DFT results

Calculations on the ordered CuInSe$_{1.5}$S$_{0.5}$(110) surface (#5) (terminated by Cu over Se, from the bulk band edges) with r²SCAN yield an electron affinity χ of 4.89 eV.
Calculations on the BaMnB$_2$O$_5$(100) surface (#14) (terminated by O over Ba, from the bulk band edges) with r2SCAN+U yield an electron affinity χ of 0.05 eV.
Calculations on the chalcopyrite copper aluminum telluride(110) surface (terminated by CuAlTe$_2$ over CuAlTe$_2$, from the bulk band edges) with HSE06 yield an electron affinity χ of 3.15 eV.
Calculations on the (001) facet of Zn$_3$BeS$_4$ (zinc beryllium sulfide) (#121) (terminated by a half layer of Zn over 2 S, from the bulk band edges) with HSE06 yield an electron affinity χ of 2.17 eV.
With r²SCAN, we obtain for the (310) surface of Mg3ZnO4 (Pm-3m) (ending in Mg2O2 over MgZnO2, from the bulk band edges) an electron affinity χ of 1.42 eV.
With HSE06, we obtain for the (112) surface of CsSbClF3 (I-42m) (ending in SbF2 over 2 F, from the bulk band edges) an electron affinity χ of 1.93 eV.
With HSE06, we obtain for the (010) facet of TlAlI$_4$ (thallium aluminum iodide) (#14) (terminated by I (out of AlI$_2$) over I, AlI (out of AlI$_2$) and I, from the bulk band edges) an electron affinity χ of 2.69 eV.
Calculations on the Cu$_2$ZnSiTe$_2$Se$_2$(010) surface (#42) (terminated by a half layer of Cu$_2$Te$_2$ over ZnSiSe$_2$, from the bulk band edges) with r²SCAN yield an electron affinity χ of 4.59 eV.
With r2SCAN+U, we obtain for the CrMoO$_4$F(101) surface (#129) (terminated by a half layer of Cr$_2$O$_4$ over Mo, from the bulk band edges) an electron affinity χ of 3.80 eV.
With r²SCAN, we obtain for the marcasite iron ditelluride(100) surface (terminated by a half layer of Fe over Te, from the bulk band edges) an electron affinity χ of 4.00 eV.
With r²SCAN, we obtain for the tetragonal TiSnO$_3$(100) surface (terminated by TiO$_2$ over SnO, from the bulk band edges) an electron affinity χ of 2.95 eV.
Calculations on the CuPt-type In$_{0.5}$Ga$_{0.5}$P(11-20) surface (terminated by InGaP$_2$ over InGaP$_2$, from the bulk band edges) with HSE06 yield an electron affinity χ of 4.00 eV.
With r2SCAN+rVV10, we obtain for the (001) surface of AgMg2AlSe4 (I-42m) (ending in half a plane of Mg over 2 Se, from the bulk band edges) an electron affinity χ of 4.74 eV.
With r²SCAN, we obtain for the CaAl$_{12}$Si$_4$O$_{27}$(11-22) surface (#147) (terminated by O (out of 3 O) over a half layer of O, 2 O (out of 3 O) and O, from the bulk band edges) an electron affinity χ of 1.67 eV.
Calculations on the (11-23) surface of SrCa8Sb6 (R-3) (ending in 3 Ca over 3 Sb, from the bulk band edges) with r2SCAN+rVV10 yield an electron affinity χ of 1.93 eV.
Calculations on the C$_{14}$H$_{20}$CuN$_4$O$_{12}$Zn(-111) surface (#2) (terminated by H over H, O, H$_2$O$_2$, H and C$_2$H, from the bulk band edges) with r2SCAN+rVV10 yield an electron affinity χ of 3.42 eV.
With HSE06, we obtain for the wurtzite-derived Mg$_2$SbN$_3$(010) surface (terminated by Mg$_2$SbN$_3$ over Mg$_2$SbN$_3$, from the bulk band edges) an electron affinity χ of 3.16 eV.
With r2SCAN+rVV10, we obtain for the (001) surface of C4H10N2O10Zn (C2/c) (ending in H over O and H, from the bulk band edges) an electron affinity χ of 3.20 eV.
Calculations on the (111) surface of BaTi6O13 (P-1) (ending in O over 2 O and Ti, from the bulk band edges) with r²SCAN yield an electron affinity χ of 3.98 eV.
Calculations on the AgAlTeS(011) surface (#24) (terminated by S over Al, from the bulk band edges) with r2SCAN+rVV10 yield an electron affinity χ of 4.37 eV.
With r²SCAN, we obtain for the ordered CuIn$_{0.75}$Al$_{0.25}$Se$_2$(001) surface (#1) (terminated by Cu over Se, from the bulk band edges) an electron affinity χ of 4.78 eV.
With r2SCAN+rVV10, we obtain for the SbAsTe$_3$(201) surface (#12) (terminated by Te over Te and As, from the bulk band edges) an electron affinity χ of 4.52 eV.
Calculations on the calcium tantalum oxynitride(110) surface (#26) (terminated by O over Ta, O and Ca$_2$ON, from the bulk band edges) with HSE06 yield an electron affinity χ of 3.19 eV.
Calculations on the (0001) facet of YNb$_3$S$_6$ (yttrium niobium sulfide) (#193) (terminated by a half layer of Y over 3 S, from the bulk band edges) with HSE06 yield an electron affinity χ of 1.46 eV.
With r2SCAN+U, we obtain for the (10-11) surface of Sc3VO6 (R-3) (ending in half a plane of V over O, from the bulk band edges) an electron affinity χ of 3.20 eV.
With r²SCAN, we obtain for the (001) facet of usovite (Ba$_2$CaMgAl$_2$F$_{14}$) (terminated by a half layer of Ca over F, from the bulk band edges) an electron affinity χ of -0.31 eV.
Calculations on the (100) surface of NH4NaSO4·2H2O (P212121) (ending in O (out of NaO) over half a plane of H, Na (out of NaO), O, NH3SO, H2O3, 2 H, 2 H, H2O3, NH3SO, O, NaO, 2 H, NaO and O, from the bulk band edges) with HSE06 yield an electron affinity χ of 0.70 eV.
Calculations on the (001) facet of Lu$_2$TiO$_5$ (lutetium titanium oxide) (#62) (terminated by LuO over O, from the bulk band edges) with HSE06 yield an electron affinity χ of 1.38 eV.
With HSE06, we obtain for the (11-20) facet of Zn$_4$InGaO$_7$ (zinc indium gallium oxide) (#194) (terminated by Zn$_4$InGaO$_7$ over Zn$_4$InGaO$_7$, from the bulk band edges) an electron affinity χ of 4.10 eV.
With r2SCAN+U, we obtain for the (110) surface of V2O3 (Iba2) (ending in V over 3 O, from the bulk band edges) an electron affinity χ of 3.47 eV.
With HSE06, we obtain for the (10-11) surface of Ba2SrO3 (P-3m1) (ending in half a plane of Ba over O and Sr, from the bulk band edges) an electron affinity χ of -0.02 eV.
With r2SCAN+rVV10, we obtain for the (010) facet of Sn$_2$WO$_5$ (tin tungsten oxide) (#14) (terminated by O over Sn, from the bulk band edges) an electron affinity χ of 3.99 eV.